Simulation summary

Q: What does HSE06 hybrid DFT give for Cr1 Mo1 O6 V2 in R3 (-1.6% biaxial strain in the (0001) plane) (remark: doubtful)?
A: The net spin moment is 0.0 Bohr magnetons per atom.

Task: estimate the r2SCAN meta-GGA result for fergusonite gadolinium niobate (+3% biaxial strain in the (001) plane, other dimensions held).
Answer: net spin moment 1.2 Bohr magnetons per atom

Q: What does DFT-LDA give for Cu1 Ge1 O5 Sc2 in P3m1?
A: The net spin moment is 0.0 Bohr magnetons per atom.

Q: What does optPBE-vdW give for Mn2 Ni1 Pd3 in C2/m?
A: The net spin moment is 1.5 Bohr magnetons per atom.

Q: What does SCAN give for Ag2 Al3 Co1 Mo2 in P4mm?
A: The net spin moment is 0.3 Bohr magnetons per atom.

Task: estimate the TM result for Hf1 Te6 Ti1 V1 in P3m1 (+0.8% biaxial strain in the (0001) plane).
Answer: net spin moment 0.1 Bohr magnetons per atom

Task: estimate the vdW-DF result for Hg1 Mn1 Ni6 in P4/mmm.
Answer: net spin moment 0.7 Bohr magnetons per atom

Q: What does r2SCAN meta-GGA give for Fe1 H4 Na2 in Fmmm (spins 120° spiral)?
A: The net spin moment is 0.0 Bohr magnetons per atom.

Task: estimate the GGA-PBEsol result for Co7 Fe1 in Cmmm.
Answer: net spin moment 1.7 Bohr magnetons per atom

Q: What does rVV10 give for Pt2 S6 V1 in R-3 (spins alternating (10-10) planes)?
A: The net spin moment is 0.0 Bohr magnetons per atom.

Q: What does r2SCAN meta-GGA give for Na2 Sc1 Se4 Ti1 in P2/m?
A: The net spin moment is 0.1 Bohr magnetons per atom.

Q: What does SCAN+rVV10 give for As2 Fe3 O8 in P-1 (+2% biaxial strain in the (001) plane)?
A: The net spin moment is 0.9 Bohr magnetons per atom.

Q: What does HSE06 hybrid DFT give for Ca1 Fe1 Ra1 S6 Sr1 in F-43m (spins alternating (111) planes)?
A: The net spin moment is 0.0 Bohr magnetons per atom.

Q: What does mBJ give for rhodochrosite (manganese(II) carbonate) (-2% uniaxial strain along [0001])?
A: The net spin moment is 0.0 Bohr magnetons per atom.

Task: estimate the r²SCAN+rVV10 result for Fe7 Ru1 in Fm-3m.
Answer: net spin moment 2.7 Bohr magnetons per atom

Q: What does MGGAC give for Ca1 Co5 in P6/mmm (remark: doubtful: the cells may be in different spin or electronic states, so their differences needn't come from the stated change)?
A: The net spin moment is 1.4 Bohr magnetons per atom.

Q: What does GGA-PBEsol give for Mn1 Mo1 in P4/nmm (on the lattice of MnCr)?
A: The net spin moment is 0.4 Bohr magnetons per atom.

Task: estimate the LDA (VWN) result for L12 Fe3Ga in Pm-3m (-0.75% uniaxial strain along [111]).
Answer: net spin moment 1.7 Bohr magnetons per atom

Q: What does r²SCAN-L give for Co1 O6 W1 Y2 in R-3 (spins ferromagnetic)?
A: The net spin moment is 0.3 Bohr magnetons per atom.

Task: estimate the HISS result for Zr4CoSe8 in C2/m.
Answer: net spin moment 0.2 Bohr magnetons per atom

Task: estimate the rMS-RPBEl result for FeO (ferrous oxide) in I4/mmm (on the lattice of FeN).
Answer: net spin moment 0.0 Bohr magnetons per atom

Task: estimate the r2SCAN meta-GGA result for Fe4 Ga1 V3 in Pmmm (remark: doubtful).
Answer: net spin moment 0.6 Bohr magnetons per atom

Q: What does LDA+SOC give for Al2 Co5 Ti3 in P4/mmm (+1.2% biaxial strain in the (001) plane) (remark: doubtful)?
A: The net spin moment is 0.0 Bohr magnetons per atom.

Task: estimate the HSE06 hybrid DFT result for WTiV2O8 in Cm.
Answer: net spin moment 0.3 Bohr magnetons per atom